{"compound": "AcOCl (actinium oxychloride)", "space_group": "P4/nmm, tetragonal", "method": "DFT-r2SCAN", "net spin moment [μB per atom]": 0.00}
{"compound": "Sr2Nb2O7 (strontium pyroniobate)", "space_group": "Cmc21, orthorhombic", "method": "DFT-r2SCAN", "net spin moment [μB per atom]": 0.00}
{"compound": "PdGeP", "space_group": "P213", "method": "DFT-r2SCAN", "net spin moment [μB per atom]": 0.00}
{"compound": "Co3Th", "space_group": "C2/m, monoclinic", "method": "DFT-r2SCAN", "remark": "the magnetic order is undecided", "net spin moment [μB per atom]": 0.85}
{"compound": "B6O12TeZn4", "space_group": "I-43m, cubic", "method": "DFT-r2SCAN", "net spin moment [μB per atom]": 0.00}
{"compound": "Cl6HoIn", "space_group": "R-3, rhombohedral", "method": "r2SCAN+rVV10", "remark": "4f moments left out", "net spin moment [μB per atom]": 0.00}
{"compound": "IrOs3Zr2", "space_group": "R-3m, rhombohedral", "method": "DFT-r2SCAN", "net spin moment [μB per atom]": 0.00}
{"compound": "Mg2ScNbO6", "space_group": "R3", "method": "DFT-r2SCAN", "net spin moment [μB per atom]": 0.00}